First-principles data

[r2SCAN+rVV10] tetragonal Cd2Hg2ZnSe5 (I-4m2), (100)-oriented surface, 6.4 Å film (remark: doubtful: it includes the strain energy of another functional's geometry): E_surf = 0.4 J/m^2
[PBEsol] tetragonal NbCo2Al3 (P4/mmm): average DOS within approximately ±0.2 eV of the Fermi level = 0.553 states/eV per atom, shear modulus (VRH average) = 102.2 GPa, VRH Young's modulus = 257.2 GPa, single-crystal elastic constant C11 = 300.7 GPa, single-crystal elastic constant C12 = 111.0 GPa, single-crystal elastic constant C13 = 130.3 GPa
[HSE06] SrAl2Te4, thin film exposing the (100) face, about 12 Å thick (on the ordered crystal's own axes), with Se for the outermost Te: EA = 3.2 eV
[PBEsol] Mg2Ir2LiZn3 (C222): average volume per atom = 14 A^3/atom
[optB88-vdW] cubic Ti2WAl (Fm-3m), Hf on the Ti site (HfTi), 1 in 16 (remark: doubtful: it includes the strain energy of another functional's geometry): ΔE_sub = 0.4 eV
[PET-OMat-S (machine-learned potential)] monoclinic BaSrGeS4 (P21/m): average volume per atom = 28 A^3/atom
[r2SCAN] monoclinic LiBaPO4, Sb on the P site (SbP), 1 in 6 (remark: doubtful: it includes the strain energy of another functional's geometry): ΔE_sub = 6.1 eV
[r2SCAN] tetragonal CdIn2Se4 (I-42m), neutral In antisite on the Cd site (InCd), 28-atom cell, from the pure elements: formation energy E_f = 0.9 eV
[HSE03] Ga3PAsSb (P-4m2), Bi substituting for As, 1 in 4: calculated max. energy gap near E_F = 0.674 eV, calculated E_gap (HOMO-LUMO) = 0.674 eV
[HSE06] monoclinic Ag2In2S3Se (C2), Al on the In site (AlIn), 1 in 12: calculated max. energy gap near E_F = 1.477 eV, calculated E_gap (HOMO-LUMO) = 1.477 eV
[SCAN+rVV10] monoclinic BaTiS4 (C2/c) (remark: doubtful): conduction-band effective mass = 2.47 m_e
[HSE06] cubic Y12Ni6Sn (Im-3), neutral Y-site vacancy (VY), 38-atom cell, from the pure elements (remark: doubtful: it includes the strain energy of another functional's geometry): formation energy E_f = 2.8 eV
[PBEsol] orthorhombic LaCo2Zn5 (Immm), (010)-oriented surface, 10.8 Å film: average DOS within approximately ±0.2 eV of the Fermi level = 0.543 states/eV per atom
[r2SCAN] tetragonal NbNi4Al5 (P4/mmm), neutral Ni-site vacancy (VNi) (site 1 of 2), 40-atom cell, from the pure elements: formation energy E_f = 1.2 eV
[r2SCAN] hexagonal RaThN2 (P63/mmc), neutral Th antisite on the Ra site (ThRa), 32-atom cell, from the pure elements (remark: doubtful): formation energy E_f = -1.4 eV
[HSEsol] trigonal RuNi (P3m1): calculated energy band gap = 0.0 eV